First-principles data

Crystal & Symmetry & System & Functional & Remark & Result \\
\hline
Ca1 F5 Ti1 & C2/c & S substituting for F (site 1 of 3), site fraction 1/20 & hybrid DFT (HSE06) & - & net spin magnetization integrated over the cell 3 μB; maximum atom-resolved spin moment 0.759 μB \\
Sr3V2O8 & R-3m & Al substituting for V, 25% Al & PBEsol+U & - & net spin magnetization integrated over the cell 2.002 μB \\
cubic CaSiO3 perovskite & Pm-3m & Fe substituting for Si, 1 in 8 & HLE16 & - & net spin magnetization integrated over the cell 5.999 μB; maximum atom-resolved spin moment 3.993 μB \\
Hg7 Se2 Te5 & P1 & vanadium substituting for Hg (site 5 of 7), site fraction 1/14 & DFT (LDA) & doubtful: the moment doesn't fit the electron count, so bands are partly filled on this k-mesh & net spin magnetization integrated over the cell 2.865 μB; maximum atom-resolved spin moment 2.825 μB \\
Ag3 F12 Sb1 & P-1 & neutral F self-interstitial, 32-atom simulation cell & r2SCAN+D3(BJ) & - & net spin magnetization integrated over the cell 1 μB; maximum atom-resolved spin moment 0.590 μB \\
Mg1 S2 Te1 Zn2 & P3m1 & neutral Mg vacancy defect, 54-atom simulation cell & DFT (r2SCAN) & doubtful: the moment doesn't fit the electron count, so bands are partly filled on this k-mesh & net spin magnetization integrated over the cell 0.997 μB; maximum atom-resolved spin moment 0.084 μB \\
MgCd5Te6 & P-4m2 & Sb substituting for Te (site 1 of 3), 1 in 12 & optB88-vdW & doubtful & net spin magnetization integrated over the cell 0.332 μB; maximum atom-resolved spin moment 0.072 μB \\
Hf2 O8 Si1 Ti1 & I-4m2 & Sb substituting for Ti, site fraction 1/4 & MS1 & - & net spin magnetization integrated over the cell 0.999 μB; maximum atom-resolved spin moment 0.209 μB \\
fcc elemental iron & - & substitutional Ge, site fraction 1/27 & BEEF-vdW & doubtful & net spin magnetization integrated over the cell 66.1 μB \\
Mn2 O5 Sr2 & Pbam & Ti substituting for Mn, site fraction 1/8 & DFT (r2SCAN) & not the ground state & net spin magnetization integrated over the cell 29 μB; maximum atom-resolved spin moment 3.652 μB \\
Ge4Si3C3 & Cm & neutral Ge vacancy (next to 1 C), 30-atom cell & MS-PBEl & doubtful: the moment doesn't fit the electron count, so bands are partly filled on this k-mesh & net spin magnetization integrated over the cell 0.667 μB; maximum atom-resolved spin moment 0.272 μB \\
Cl1 Cs2 O1 Rb1 & Cmcm & P substituting for O, site fraction 1/6 & TASK & - & net spin magnetization integrated over the cell 0.992 μB; maximum atom-resolved spin moment 0.361 μB \\
CuC4N2H4Cl2 & - & Cd substituting for Cu in a sheet, site fraction 1/4 & DFT (LDA) & doubtful: the run may have ended in a false, metastable or unconverged electronic or spin state & net spin magnetization integrated over the cell 0.000 μB; maximum atom-resolved spin moment 0.000 μB \\
Al1 Cu1 Ru1 & F-43m & Mo substituting for Ru, 25% Mo substitution & DFT-PBEsol & doubtful: the moment doesn't fit the electron count, so bands are partly filled on this k-mesh & net spin magnetization integrated over the cell 1.054 μB; maximum atom-resolved spin moment 0.279 μB \\
ZrS3 & P21/m & V substituting for Zr, 1 in 8 & r2SCAN+D3(BJ) & - & net spin magnetization integrated over the cell 1 μB; maximum atom-resolved spin moment 1.221 μB \\
NaReF6 & Fm-3m & Cr substituting for Re, 1 in 4 & DFT (r2SCAN) & - & net spin magnetization integrated over the cell 7 μB \\
M-type gadolinium orthotantalate & C2/c & Ti substituting for Ta, site fraction 1/4 & DFT-PBEsol & - & net spin magnetization integrated over the cell 27 μB; maximum atom-resolved spin moment 6.851 μB \\
RbLiZnSe2 & I-4m2 & As substituting for Se, 1 in 18 & r2SCAN+D4 & - & net spin magnetization integrated over the cell 1 μB; maximum atom-resolved spin moment 0.409 μB \\
stannite-type CZGS & - & Co substituting for Cu, site fraction 1/10 & vdW-DF-cx & - & net spin magnetization integrated over the cell 2.074 μB; maximum atom-resolved spin moment 1.732 μB \\
hexagonal YGaO3 & P63cm & Cd substituting for Ga, site fraction 1/6 & rVV10 & - & net spin magnetization integrated over the cell 1.001 μB; maximum atom-resolved spin moment 0.147 μB \\
galena (lead sulphide) & - & W substituting for Pb, site fraction 1/16 & PBEsol+SOC & doubtful: the moment doesn't fit the electron count, so bands are partly filled on this k-mesh & net spin magnetization integrated over the cell 2.419 μB; maximum atom-resolved spin moment 1.613 μB; largest magnitude of the atomic orbital moment μ_L 0.288 μB \\
As1 Cs1 P2 Zn4 & P4/mmm & neutral P vacancy defect, 32-atom simulation cell & MS0 & doubtful & net spin magnetization integrated over the cell 0.950 μB \\
Cd1 O6 Sc2 Sn1 & R3 & neutral Cd vacancy defect, 40-atom simulation cell & DFT (LDA) & - & net spin magnetization integrated over the cell 2 μB; maximum atom-resolved spin moment 0.338 μB \\
Ba1 La2 O4 & Cmcm & neutral La vacancy defect, 28-atom simulation cell & DFT-PBEsol & - & net spin magnetization integrated over the cell 3 μB; maximum atom-resolved spin moment 0.429 μB \\
C2 Ca1 Cd1 O6 & R-3 & Ag substituting for Ca, site fraction 1/4 & DFT (LDA) & - & net spin magnetization integrated over the cell 0.998 μB; maximum atom-resolved spin moment 0.363 μB \\
In3Ga4AlN8 & R3m & neutral Ga vacancy (site 2 of 4), 48-atom cell & DFT-PBEsol & - & net spin magnetization integrated over the cell 2.954 μB; maximum atom-resolved spin moment 0.528 μB \\
ordered PtS0.5Se1.5 & - & In substituting for Pt (next to 6 Se) in a sheet, site fraction 1/12 & DFT-PBEsol & - & net spin magnetization integrated over the cell 0.914 μB; maximum atom-resolved spin moment 0.097 μB \\
alpha-PbO2 & Pbcn & Sc substituting for Pb, 1 in 8 & DFT-PBEsol & - & net spin magnetization integrated over the cell 1.001 μB; maximum atom-resolved spin moment 0.345 μB \\
Ag1 C1 N1 S1 & Pnnm & Hg substituting for Ag, site fraction 1/8 & DFT (r2SCAN) & - & net spin magnetization integrated over the cell 1 μB; maximum atom-resolved spin moment 0.253 μB \\
Cr1 In2 Mn1 O6 & P1 & N substituting for O (site 4 of 6), site fraction 1/18 & r2SCAN+rVV10 & - & net spin magnetization integrated over the cell 20 μB; maximum atom-resolved spin moment 3.489 μB \\
B-vanadia & - & Cl substituting for O (site 1 of 3), 3.33% Cl substitution & DD-PBE0 & doubtful & net spin magnetization integrated over the cell 0.994 μB \\
Co1 O6 Se1 Sr1 & P312 & neutral O vacancy defect, 27-atom simulation cell & hybrid DFT (HSE06) & - & net spin magnetization integrated over the cell 3 μB; maximum atom-resolved spin moment 1.682 μB \\